* orthorhombic O₅TaV [Pmc2₁, no. 26], +3% biaxial strain in the (001) plane: DFT-PBEsol E_strain 6.334 meV per atom, half-trace of the in-plane stress tensor (compression negative) 2.522 GPa
* monoclinic Al₂In₃PSb₄ [Cm, no. 8], +1.5% shear strain between [010] and [001]: PET-OMat-S+D3(BJ) (machine-learned potential) E_strain 0.505 meV per atom, shearing stress (τ) 0.343 GPa
* Cu4Al [P213], +1% biaxial strain in the (110) plane: EAM (force field) E_strain 0.671 meV per atom, half-trace of the in-plane stress tensor (compression negative) 0.810 GPa
* triclinic CaCuGe₃Pd₂Sr [P1, no. 1], -1% uniaxial strain along [001]: MACE-MPA-0 (machine-learned potential) E_strain 0.470 meV per atom, uniaxial tensile stress (negative in compression) -0.731 GPa
* vacancy-ordered double perovskite caesium hexachloroplatinate, -0.8% uniaxial strain along [110]: vdW-DF3-opt1 E_strain 0.227 meV per atom, uniaxial tensile stress (negative in compression) -0.220 GPa
* rhombohedral Ga₇P₄Sb₃ [R3m, no. 160], -1.5% biaxial strain in the (11-20) plane: DFT (r2SCAN) E_strain 5.087 meV per atom, half-trace of the in-plane stress tensor (compression negative) -2.292 GPa
* trigonal C₂GeNb [P3m1, no. 156], -2% biaxial strain in the (0001) plane: MACE-MPA-0 (machine-learned potential) E_strain 10.29 meV per atom, half-trace of the in-plane stress tensor (compression negative) -6.463 GPa
* Sc5InN6 [P4/mmm], -3% biaxial strain in the (001) plane: PET-MAD-S 1.6 (machine-learned potential) E_strain 31.25 meV per atom, half-trace of the in-plane stress tensor (compression negative) -15.73 GPa